Computed values

When an O atom (neighbours Ga at 1.86 Å (which has 4 O), Ga at 1.96 Å (3 O), In at 2.14 Å (6 O); 2.28 Å from the defect) at an O vacancy (charge 0; the missing O was bonded to 3 Ga; nearest metals Ga at 1.2 Å, Ga at 1.7 Å, Ga at 3.0 Å, Zn at 3.1 Å and Ga at 3.5 Å) in amorphous In-Ga-Zn-O (In:Ga:Zn = 1:4:1) is calculated with r2SCAN (remark: not checked against measurements; a learned potential made the glass; with the core hole its sign may differ), the initial-state O 1s core-level binding energy shift relative to the O average in the defect-free film is 0.41 eV and the change in the atom's initial-state O 1s binding energy on introducing the defect is 0.29 eV.

When the gas-phase dissociative electron attachment e⁻ + YCp2(SH) → YCp2 + SH⁻ is calculated with B2GP-PLYP-D3(BJ)//ωB97X-D3(BJ) (remark: not checked against measurements), the thermodynamic threshold energy at 0 K is 2.16 eV.

When a pair made of a Ga dopant on a Zr site and a missing O atom in monoclinic zirconia [P2₁/c] (charge -2, spin 1/2, on the O site with 3 Zr at a mean 2.09 Å, about C1 symmetry, nucleus: O with 4 Zr at 2.15 to 2.27 Å, 3.98 Å from the atom with the most spin) is calculated with DD-PBE0 on HSE06 geometries, the ¹⁷O isotropic hyperfine coupling constant is -1.84 MHz, the uniaxial hyperfine constant b of the oxygen-17 nucleus (A∥ = a + 2b) is -2.57 MHz, the ¹⁷O NQCC is -0.60 MHz and the N↑ − N↓ in the atom's Voronoi cell is 0.032 electrons.

When the band of the Si-O stretch of OH bonded to Si (mixed with the motion of the slab's own bonds; the 3rd highest in wavenumber of 3 such; one mode per cell) at the reacting site after the step O-H* + HfCl4 → O-HfCl3* + HCl on amorphous SiO₂ surface carrying 4.1 × 10¹⁴ OH/cm² (1.5 nm² cell) is calculated with PBEsol (remark: one small patch, and a learned potential made the glass; the product may have lower forms), the d_avg of the bonds involved in the stretching mode is 1.633 Å.

We ran r2SCAN ΔSCF on r2SCAN+rVV10 geometries on a surface O atom (bonded to 3 Zn, and to Ga of the adsorbate; 1.6 Å below the adsorbate-free surface's top heavy atom) beside reacted GaMe3 (split into C2H6Ga (on F and O) and CH3 (on Zn)) on fluorinated wurtzite-phase ZnO(101̄0) carrying 11.9 F/nm² (coverage 0.75 per nm²) (remark: its lab check passed, but had no case like this; the surface is metastable, as it has a lower form; other products may be lower) and found that its O 1s binding energy (referenced to the vacuum level of the adsorbate-free surface, calibrated to one measured line) is 537.48 eV, its ΔBE(O 1s) vs. the substrate peak is 0.31 eV, its O 1s core-level shift excluding final-state screening, relative to the same line of the substrate is 0.08 eV and its core-hole screening contribution to the O 1s BE shift relative to the substrate signal is 0.23 eV.

We ran r2SCAN on an O vacancy near the interface of orthorhombic HfO2(100) on amorphous SiO2 (3.3 Å into the amorphous SiO2 from interface 2, at a site bonded to 2 Si) (remark: one site in one model; the same calculation in HSE06 missed its lab check) and found that its effective U for charge state +1 is -1.10 eV.

We ran r2SCAN+rVV10 on a short-circuited Cu(111)/Hf₀.₅Zr₀.₅O₂(001)/Cu(111) capacitor with a polar Pca2_1 film (8 cation planes thick, ordered alloy, fcc Cu strained to fit the film, abrupt single-domain model, polarization counted from cubic fluorite, polarized from bottom to top, with one O moved from the film's outermost layer into the electrode at the top interface, one per 79 Å², neutral cell, planes counted from the interface that the polarization points away from) (remark: not checked against measurements) and found that its cation ⟨q_Bader⟩ in cation layer 1 is 2.59 e, its cation ⟨q_Bader⟩ in cation layer 2 is 2.67 e, its cation ⟨q_Bader⟩ in cation layer 3 is 2.67 e, its cation ⟨q_Bader⟩ in cation layer 4 is 2.68 e, its cation ⟨q_Bader⟩ in cation layer 5 is 2.68 e and its cation ⟨q_Bader⟩ in cation layer 6 is 2.68 e.

When the reaction Si(OEt)4 → Si(OEt)3* + OEt* (dissociative adsorption) on bare TiN(100) (1.16 nm² cell) is calculated with r2SCAN+rVV10, the zero-point vibrational energy (ZPVE) correction to the adsorption energy of the reactant before it reacts is 0.01 eV and the ZPE(product) − ZPE(separated reactants) is -0.03 eV.

When adsorbed H₂O → adsorbed OH + adsorbed H on η2-CuAl(001) with Al/Cu termination, lattice axes labelled so that b < c < a is calculated with rev-vdW-DF2, the breaking O-H bond distance at the TS is 1.32 Å, the rigid-slab imaginary frequency at the first-order saddle point, given as a positive number is 1325 cm-1, the Bader charge on the adsorbate in the transition state (net) is -0.79 e and the ΔZPE‡ (forward) is -0.18 eV.

When the band of the antisymmetric Ga-N stretch of NH bonded to three Ga (2 modes per cell) at the reacting site after the step H2O(g) → OH* + H* (at two bonded surface atoms (bare Ga and bare N)) on GaN(101̄0) (clean surface) (1.3 nm² cell) is calculated with rev-vdW-DF2 (remark: the product may have lower forms; less sure, as it couples to atoms that were held), the intensity-weighted harmonic frequency ΣI_iω_i/ΣI_i is 572 cm-1.

We ran PBEsol on rescaled r2SCAN geometries on a S interstitial in Pt (platinum) [Fm3̄m] (another low site, S next to 6 Pt, 1.97 Å from the nearest ideal Pt site) (remark: not checked against measurements; run without spin, though r2SCAN would give the crystal moments; the small cell strains the interstitial, raising its energy) and found that its E − E_ref (no ZPE, ref. = most stable site in r2SCAN, with S adjacent to 4 Pt) is -0.03 eV.

When bromine trapped by the nickel vacancy in Ni₂Si (dinickel silicide) [Pnma] (the lowest of the inequivalent Ni sites, Br next to 9 Ni and 1 Si, one Si atom moved from its own site to a site of Ni, including the vacancy's formation, Br taken from Br2 gas, removed Ni referred to the pure element) is calculated with r2SCAN (remark: not checked against measurements), the E_sol (no ZPE) is 5.77 eV and the ZPE-corrected solution energy is 5.79 eV.

When the reaction Si-O + H2S → Si-SH + H-O of one molecule with one Si-O bond in FSG (SiOF) with 7 at.% F (modeled as Si₃₆F₈O₆₈) (at one 1.63 Å bond picked for a low product, with the attacked Si bonded to 4 O, and the leaving O to 2 Si at an angle of 128° to the bond) is calculated with PBE0-D3(BJ) on r2SCAN+rVV10 geometries (remark: not checked against measurements; the glass is a bond-switching model), the energy of the pre-reaction complex relative to the gas-phase molecule and the bare glass is 0.05 eV.

When an isolated Ta adatom on Au(111) under 1.5% biaxial compressive strain is calculated with PBEsol (remark: the same calculation in r2SCAN+rVV10 missed its lab check on metal adatoms; the adatom is metastable, as it's lower once it enters or rearranges the surface), the Eb of the adatom relative to the free atom (negative = bound) is -4.902 eV.

We ran spin-polarized r2SCAN+rVV10 on geometries relaxed without spin on the NbN/o-Hf₀.₅Zr₀.₅O₂/NbN stack in short circuit ((001)-oriented Pca2_1 film, Nb-terminated (111) electrodes) (8 cation planes thick, ordered alloy, rock-salt NbN strained to fit the film, abrupt single-domain model, polarization counted from cubic fluorite, polarized from bottom to top, with one O moved from the film's outermost layer into the electrode at the bottom interface, one per 79 Å², neutral cell) (remark: the same calculation in r2SCAN+rVV10 missed its lab check; an electrode reconstructed; the defect may be spread over several sites) and found that its energy to transfer that O atom into the electrode is 0.62 eV.

When the homogeneous gas-phase protolytic reaction between Nb(NH₂)₃Cl₂ and NH₃ producing Nb(NH₂)₄Cl and HCl is calculated with PW6B95-D3(BJ)//ωB97X-D3(BJ) (remark: the same calculation in ωB97M-V missed its lab check on transition metals' reaction enthalpies), the enthalpy change of the reaction at 298 K is 67.2 kJ mol⁻¹.